CuAg4 in I4/mmm, No. 139, neutral copper-on-silver antisite defect (CuAg) (next to 8 Ag and 4 Cu), 25-atom supercell, Cu-rich conditions by BEEF-vdW → formation enthalpy 0.24 eV
In3Sc10Sb3 in P-62m, No. 189, neutral vacancy on the indium sublattice (VIn), supercell size: 32 atoms, reference: pure elements by rMS-RPBEl (remark: doubtful: it includes the strain energy of another functional's geometry) → formation enthalpy 2.52 eV
RhRuHf2 in P4/mmm, No. 123, (110) face, 9.1 Å thick layer by BLYP → surface energy 1.42 J/m^2
Ga6N4PAs in P3m1, No. 156, iron-on-gallium substitution (FeGa) (site 5 of 6), substituted fraction x = 1/18 by r²SCAN (remark: doubtful: the moment doesn't fit the electron count, so bands are partly filled on this k-mesh) → cell spin magnetic moment 4.125 μB, largest single-site spin moment (m_max) 3.656 μB